formula, space group, theory, result
MoCo7, Pmmm, DFT (PBEsol), density of states within about 0.2 eV of the Fermi energy 1.295 states/eV per atom; degree of spin polarisation around EF -39.77 %; largest local magnetic moment (spin contribution) 1.605 Bohr magnetons
SnGeTe3, P-31m, HSE06 hybrid DFT, density of states within about 0.2 eV of the Fermi energy 0.317 states/eV per atom